DFT results

[rev-vdW-DF2] elementary step *SiClF → *SiF + *Cl on the Ni/Si-terminated (010) facet of NiSi in the cell setting with b < a < c (remark: this method missed its lab check; the surface itself rearranges): activation barrier from the adsorbed reactant = 0.41 eV
[RPBE//rev-vdW-DF2] surface decomposition of CH₃Cl* to CH₃* + Cl* on the Si termination of NbSi₂(101̄2) (remark: the reactant is unbound in this method, so this means little): activation barrier from the adsorbed reactant = 0.72 eV
[rev-vdW-DF2] PF₂* → PF* + F* on the Si-terminated (101̄1) surface of hexagonal MoSi₂ (remark: this method missed its lab check; the surface itself rearranges): activation barrier from the adsorbed reactant = 0.63 eV
[rev-vdW-DF2] reaction Al(C2H5)(Cp)* → Al(C2H5)* + (Cp)* on Al/Rh-terminated RhAl(110) (remark: this method missed its lab check): activation barrier from the adsorbed reactant = 0.27 eV